polar Pca2₁ phase of HfO2 with 12.5 cat.% Pr and compensating vacancies on 3.12% of O sites, no applied stress, random alloy modelled by one Hf28Pr4O62 SQS, single-domain, axis convention: 1 the longest axis, 3 parallel to P on the fluorite-referenced branch by r²SCAN+rVV10 (remark: not checked against measurements; the polar phase is strongly distorted) -> piezoelectric strain coefficient d33 -0.8 pm/V, piezoelectric strain coefficient d31 0.0 pm/V, piezoelectric strain coefficient d32 -1.2 pm/V, piezoelectric strain coefficient d15 3.6 pm/V, piezoelectric strain coefficient d24 8.1 pm/V, piezoelectric strain coefficient d33,f of a laterally clamped film, along c -1.22 pm/V
Ca and Ti co-doped wurtzite GaN (8.33% and 8.33% of cation sites, respectively), fully relaxed, single Ga40Ca4Ti4N48 SQS, single domain by r²SCAN+rVV10 (remark: this method missed its lab check) -> piezoelectric strain coefficient d33 5.2 pm/V, piezoelectric strain coefficient d31 -2.1 pm/V, piezoelectric strain coefficient d15 -3.8 pm/V, piezoelectric strain coefficient d33,f of a laterally clamped film, along c 3.72 pm/V
In,Nb-codoped polar orthorhombic Hf0.5Zr0.5O2 (Pca2₁) with 12.5% In and 12.5% Nb on the cation sites, no applied stress, random alloy modelled by one Hf12Zr12In4Nb4O64 SQS, single-domain, axis convention: 1 the longest axis, 3 parallel to P on the fluorite-referenced branch by PBEsol (remark: not checked against measurements) -> piezoelectric strain coefficient d33 -2.5 pm/V, piezoelectric strain coefficient d31 -6.6 pm/V, piezoelectric strain coefficient d32 -1.9 pm/V, piezoelectric strain coefficient d15 -5.0 pm/V, piezoelectric strain coefficient d24 9.1 pm/V, piezoelectric strain coefficient d33,f of a laterally clamped film, along c -4.80 pm/V
polar orthorhombic (space group No. 29, Pca2_1) HfO2 containing W on 12.5% of cation sites and compensating cation-site vacancies on 6.25% of cation sites, no applied stress, random alloy modelled by one Hf26W4O64 SQS, single-domain, axis convention: 1 the longest axis, 3 parallel to P on the fluorite-referenced branch by r2SCAN (remark: not checked against measurements; uncertain, as one strain is very soft) -> piezoelectric strain coefficient d33 -2.6 pm/V, piezoelectric strain coefficient d31 -14.4 pm/V, piezoelectric strain coefficient d32 -1.6 pm/V, piezoelectric strain coefficient d15 -19.6 pm/V, piezoelectric strain coefficient d24 7.3 pm/V